Simulation summary

[PBEsol on HSE06 geometries] orthorhombic Hf₀.₅Zr₀.₅O₂(100) slab supported on non-crystalline SiO₂, O vacancy (charge -2; 5.9 Å into the orthorhombic Hf0.5Zr0.5O2 from the interface; nearest its centre are Zr at 1.8 Å, Zr at 2.0 Å and Hf at 2.1 Å) in a stack (remark: atoms' shifts narrowly missed their lab check; one small model of the interface; the alloy is an ordered stand-in): initial-state O 1s binding-energy shift caused by the defect (one atom 3.2 Å from the defect's centre) = -0.31 eV, initial-state Hf 4f binding-energy shift caused by the defect (one atom 3.3 Å from the defect's centre) = -0.64 eV, initial-state O 1s binding-energy shift caused by the defect (one atom 3.4 Å from the defect's centre) = -0.32 eV, initial-state Zr 3d binding-energy shift caused by the defect (one atom 3.5 Å from the defect's centre) = -0.35 eV
[PBEsol on r2SCAN geometries] monoclinic HfO₂(010) sandwiched between Mo(110) electrodes, Al on Mo's site (in the electrode's outer plane; nearest its centre are Al at 0.0 Å, O at 1.9 Å and Mo at 2.7 Å) in a stack (remark: atoms' shifts narrowly missed their lab check; one small model of the interface): initial-state O 1s binding-energy shift caused by the defect (one atom 1.9 Å from the defect's centre) = 0.08 eV, initial-state Mo 3d binding-energy shift caused by the defect (mean over 2 atoms 2.7 Å from the defect's centre, the lower in value of 2 sorts there) = -0.14 eV, initial-state Mo 3d binding-energy shift caused by the defect (one atom 2.7 Å from the defect's centre, the higher in value of 2 sorts there) = -0.10 eV, initial-state Mo 3d binding-energy shift caused by the defect (mean over 2 atoms 2.8 Å from the defect's centre) = -0.14 eV, initial-state Hf 4f binding-energy shift caused by the defect (one atom 3.0 Å from the defect's centre) = 0.16 eV, initial-state Mo 3d binding-energy shift caused by the defect (mean over 2 atoms 3.0 Å from the defect's centre) = 0.03 eV
[PBEsol on HSE06 geometries] nitrided 4H-SiC/SiO₂ stack with (0001) and (000-1) interfaces, interstitial H (charge +1; 1.1 Å into the amorphous SiO2 from the interface at the Si face (0001) of 4H-SiC; nearest its centre are H at 0.0 Å, C at 1.1 Å and H at 1.8 Å) in a stack (remark: atoms' shifts narrowly missed their lab check; one small model of the interface): initial-state O 1s binding-energy shift caused by the defect (one atom 3.5 Å from the defect's centre) = 0.44 eV, initial-state N 1s binding-energy shift caused by the defect (one atom 3.5 Å from the defect's centre) = 0.37 eV, initial-state O 1s binding-energy shift caused by the defect (one atom 3.6 Å from the defect's centre) = 0.37 eV, initial-state C 1s binding-energy shift caused by the defect (one atom 3.8 Å from the defect's centre) = 0.49 eV, initial-state C 1s binding-energy shift caused by the defect (one atom 3.9 Å from the defect's centre, the lower in value of 2 sorts there) = 0.50 eV, initial-state C 1s binding-energy shift caused by the defect (mean over 2 atoms 3.9 Å from the defect's centre, the higher in value of 2 sorts there) = 0.64 eV
[PBEsol on HSE06 geometries] a-Al₂O₃ on a-InGa₃Zn₂O₈, interstitial O (charge 0; 0.9 Å into the amorphous InGa3Zn2O8 from the interface; nearest its centre are O at 0.0 Å, O at 1.5 Å and Al at 1.9 Å) in a stack (remark: atoms' shifts narrowly missed their lab check; one small model of the interface): initial-state O 1s binding-energy shift caused by the defect (one atom 1.5 Å from the defect's centre) = 2.11 eV, initial-state Al 2p binding-energy shift caused by the defect (one atom 1.9 Å from the defect's centre) = 0.20 eV, initial-state Ga 2p binding-energy shift caused by the defect (one atom 2.1 Å from the defect's centre) = 0.02 eV, initial-state O 1s binding-energy shift caused by the defect (one atom 2.6 Å from the defect's centre) = -0.06 eV, initial-state Ga 2p binding-energy shift caused by the defect (one atom 2.6 Å from the defect's centre) = 0.03 eV, initial-state O 1s binding-energy shift caused by the defect (one atom 2.7 Å from the defect's centre) = -0.10 eV
[PBEsol on HSE06 geometries] SiO2 on Si0.5Ge0.5(001) strained to Si, O vacancy (charge 0; 2.7 Å into the amorphous SiO2 from the interface; nearest its centre are Si at 1.2 Å, Si at 1.5 Å and O at 2.1 Å) in a stack (remark: atoms' shifts narrowly missed their lab check; one small model of the interface; the alloy is an ordered stand-in): initial-state O 1s binding-energy shift caused by the defect (one atom 2.5 Å from the defect's centre, the higher in value of 2 sorts there) = 0.01 eV, initial-state O 1s binding-energy shift caused by the defect (one atom 2.6 Å from the defect's centre) = -0.04 eV, initial-state O 1s binding-energy shift caused by the defect (one atom 3.2 Å from the defect's centre) = 0.06 eV, initial-state Si 2p binding-energy shift caused by the defect (one atom 3.4 Å from the defect's centre) = 0.12 eV, initial-state Si 2p binding-energy shift caused by the defect (one atom 3.7 Å from the defect's centre) = 0.05 eV, initial-state O 1s binding-energy shift caused by the defect (one atom 3.7 Å from the defect's centre) = 0.01 eV